DFT results

Formula; Space group; Case; Theory; Remark; Result
SiO2(101) (α-cristobalite, 4.9 single silanols/nm²); -; band of the bend of OH bonded to Hf (2 modes per cell) at the reacting site before the step Hf-O-H* + Ti(OMe)4 → Hf-O-Ti(OMe)3* + MeOH (earlier: HfCl4 binds at O-H and loses Cl as HCl, then H2O replaces the grafted group's Cl with OH, releasing HCl (three times)), 1.6 nm² surface cell; r2SCAN+rVV10; "such values missed their lab check in r2SCAN+rVV10; less sure, as it couples to atoms that were held"; "intensity-weighted centroid of the harmonic frequencies 645 cm⁻¹; harmonic wavenumber ν̃ of the deuterated analogue (D instead of H) 480 cm⁻¹"
β-Si3N4(0001) covered with NH2 (6.0 nm⁻²) and NH (6.0 nm⁻²); -; "band of the bend of NH bonded to two Si (the higher in wavenumber of 2 such; one mode per cell) at the reacting site before the step N-H* + N-Hf(NH2)3* → (N)2Hf(NH2)2* + NH3 (earlier: HfCl4 binds at N-H and loses Cl as HCl, then NH3 replaces the grafted group's Cl with NH2, releasing HCl (three times)), 1.5 nm² surface cell"; GGA-PBEsol; such values missed their lab check in r2SCAN+rVV10; harmonic frequency 1251 cm⁻¹
Si(001)-(2×1) slab with the remaining surface sites passivated by hydrogen; -; band of the scissor of GeH2 bonded to two Ge (one mode per cell) at the reacting site after the step Ge2H6(g) → Ge2H5* + H* (at the two atoms of one dimer (bare Si and bare Ge)), 2.4 nm² surface cell; r2SCAN+rVV10; the product may have lower forms; "harmonic frequency 859 cm⁻¹; harmonic wavenumber ν̃ of the deuterated analogue (D instead of H) 611 cm⁻¹"
amorphous InGaZnO4 with 6.9 OH/nm²; -; "gain peak (mostly the Si-H stretch of SiH2 bonded to two O; the lower in wavenumber of 2 such) in the infrared difference spectrum (after less before, reacting groups only, field normal to the surface, 20 cm-1 line width) of the step O-H* + O-SiH2(NEt2)* → (O)2SiH2* + HNEt2 (earlier: SiH2(NEt2)2 binds at O-H and loses NEt2 as HNEt2), 1.2 nm² surface cell"; r2SCAN+rVV10; "such values missed their lab check in r2SCAN+rVV10; one small patch, and a learned potential made the glass; the product may have lower forms"; harmonic frequency 2107 cm⁻¹
hydroxylated α-Al2O3(0001) slab bearing 15.3 bridging OH per square nanometer of surface; -; "band of the Al-O stretch of O bonded to two Al and Hf (mixed with the bend of CH bonded to two C; one mode per cell) at the reacting site after the step O-H* + Hf(MeCp)2Me(OMe) → O-Hf(MeCp)2(OMe)* + CH4, 1.4 nm² surface cell"; GGA-PBEsol; "such values missed their lab check in r2SCAN+rVV10; the product may have lower forms"; harmonic frequency 724 cm⁻¹
InP; -; H–Cd defect pair (H_i–Cd_In), charge 0, C3v symmetry, local vibrational mode: the highest of 3 found about its light atoms, mainly a stretch of P-H; HSE06 at r2SCAN's lattice; -; ω_harm (64-site cell, 1 k-point) 2467 cm⁻¹
H-terminated Si0.5Ge0.5(100)-(2×1) (one H per dimer atom); -; "band of the N-C stretch of CH3 bonded to N (mixed with the C-C stretch of CH3 bonded to C; 3 modes per cell) at the reacting site after the step Si-H* + Hf(NEtMe)4 → Si-Hf(NEtMe)3* + HNEtMe, 1.2 nm² surface cell"; GGA-PBEsol; "one random arrangement of the alloy; the product may have lower forms"; intensity-weighted centroid of the harmonic frequencies 980 cm⁻¹
Ru(0001), with a quarter layer of O in hcp hollows (2×2); -; "band of the C-H stretch of CH3 bonded to C (the higher in wavenumber of 2 such; one mode per cell) at the reacting site after the step ZnEt2 → ZnEt* + Et*, 1.0 nm² surface cell"; rev-vdW-DF2; "such values missed their lab check in r2SCAN+rVV10; the product may have lower forms"; harmonic frequency 2923 cm⁻¹
GaN; -; Mn–B defect pair (Mn_Ga–B_Ga), charge +2, Cs symmetry, local vibrational mode: the 2nd highest of 8 found about its light atoms; r²SCAN; -; "harmonic vibrational frequency 915 cm⁻¹; harmonic local-mode frequency with boron-10 substituted for the defect's boron-11 atom 945 cm⁻¹"
wurtzite AlN; P63mc; B on Al's site next to a vacancy of N, charge +1, Cs symmetry, local vibrational mode: the 2nd highest of 2; RPBE at r2SCAN's lattice; may lie within the host's longitudinal optical band; harmonic vibrational frequency 959 cm⁻¹
Ir(111)-(2×2)-O (fcc hollow, 1/4 ML); -; band of the symmetric Ir-O stretch of O bonded to two Ir and Ru (one mode per cell) at the reacting site after the step RuCp2 → Ru(C5H5)* + C5H5*, 1.0 nm² surface cell; GGA-PBEsol; "such values missed their lab check in r2SCAN+rVV10; the product may have lower forms"; harmonic frequency 446 cm⁻¹
HfO2(-111) (monoclinic, hydroxylated, terminal OH 2.3/nm², bridging OH 2.3/nm²); -; "band of the Hf-O stretch of OH bonded to Hf (mixed with the torsion of OH bonded to Hf; 3 modes per cell) at the reacting site before the step O-H* + HfI4 → O-HfI3* + HI, 1.3 nm² surface cell"; r2SCAN+rVV10; "such values missed their lab check in r2SCAN+rVV10; less sure, as it couples to atoms that were held"; "intensity-weighted centroid of the harmonic frequencies 538 cm⁻¹; harmonic wavenumber ν̃ of the deuterated analogue (D instead of H) 495 cm⁻¹"
adsorbate-free Mo(110); -; band of the symmetric Mo-F stretch of F bonded to three Mo (one mode per cell) at the reacting site before the step F* + SiF3* → SiF4 (earlier: SiF4 dissociates at its bond to F), 1.1 nm² surface cell; GGA-PBEsol; such values missed their lab check in r2SCAN+rVV10; harmonic frequency 408 cm⁻¹
H/Ge(100)-(2×1) at 1 ML coverage (one H on each dimerized Ge); -; band of the antisymmetric N-C stretch of CH3 bonded to N (3 modes per cell) at the reacting site after the step Ge-H* + Hf(NMe2)4 → Ge-Hf(NMe2)3* + HNMe2, 1.3 nm² surface cell; GGA-PBEsol; the product may have lower forms; intensity-weighted centroid of the harmonic frequencies 1181 cm⁻¹
zincblende ZnS; -; H–Cl defect pair (H_i–Cl_S), charge 0, C2v symmetry, local vibrational mode: the 3rd highest of 4, a bend or wag of H across its bonds to Zn and Zn; HSE06 at r2SCAN's lattice; -; ω_harm (64-site cell, 1 k-point) 679 cm⁻¹
adsorbate-free Rh(111); -; band of the Mo-O stretch of O bonded to Mo (one mode per cell) at the reacting site after the step MoO2Cl* → MoO2* + Cl* (earlier: MoO2Cl2 dissociates at its bond to Cl), 1.0 nm² surface cell; rev-vdW-DF2; "such values missed their lab check in r2SCAN+rVV10; the product may have lower forms"; harmonic frequency 944 cm⁻¹